First-principles data

harmonic transition-state theory on r²SCAN+rVV10//rev-vdW-DF2 gives the reaction TaH(Cp)* → TaH* + (Cp)* on Si-terminated TaSi2(10-12) (remark: the same calculation in rev-vdW-DF2 missed its lab check on barriers; the surface itself rearranges) a log10 of the reverse reaction rate per site in s⁻¹ at unit coverages and 300 °C of 6.8.

harmonic transition-state theory on rev-vdW-DF2 predicts that the surface reaction SiFI₃(a) → SiFI₂(a) + I(a) on the Si termination of hexagonal MoSi₂(101̄1) (remark: this method missed its lab check on barriers; an adsorbate has partly split; the surface itself rearranges) has a log10 of the reverse reaction rate per site in s⁻¹ at unit coverages and 300 °C of -4.8.